First-principles data

hydroxylated wurtzite ZnO(0001), with 5.6 bridging OH per nm², reaction O-Ga(NMe2)2* + H2O → O-Ga(NMe2)(OH)* + HNMe2 (co-reactant's ligand exchange; following O-H* + Ga(NMe2)3 → O-Ga(NMe2)2* + HNMe2; the grafted Ga is bonded to one O and one OH of the surface), 1.08 nm² cell by r2SCAN+rVV10 (remark: the polar slab has an unscreened field) -> Bader charge of the reacting Ga atom at the transition state 1.85 e, Bader charge of the reacting N atom at the transition state -1.21 e, Bader charge of the reacting O atom at the transition state -1.23 e, Bader charge of the reacting H atom at the transition state 0.56 e
OH/H-terminated GaAs(110) (OH on every top Ga, H on every top As), etch step *Ga + *OH + HCl(g) → *Ga-Cl + H2O(g) (HCl turning OH into H2O), 1.35 nm² cell by r2SCAN+rVV10 (remark: the saddle covers only a later part of the step; the surface is metastable, as it has a lower form) -> Bader charge of the reacting Ga atom at the transition state 1.11 e, Bader charge of the reacting O atom at the transition state -1.30 e, Bader charge of the reacting Cl atom at the transition state -0.74 e, Bader charge of the reacting H atom at the transition state 0.64 e
adsorbate-free In$_{0.5}$Ga$_{0.5}$As(110), etch step *AsH + HBr(g) → Br (on 1 In) + *AsH-H (HBr splitting its H-Br bond; once the site has reacted with 1 HBr), 1.46 nm² cell by r2SCAN+rVV10 (remark: the alloy is an ordered stand-in; charges from the smooth valence density) -> Bader charge of the reacting Ga atom at the transition state 0.74 e, Bader charge of the reacting As atom at the transition state -0.26 e, Bader charge of the reacting Br atom at the transition state -0.44 e, Bader charge of the reacting H atom at the transition state 0.09 e
bare Ta(110), reaction GaMe3 → GaMe2* + Me* (dissociative adsorption), 1.23 nm² cell by r2SCAN+rVV10 -> Bader charge of the reacting Ga atom at the transition state 0.59 e, Bader charge of the reacting C atom at the transition state -0.55 e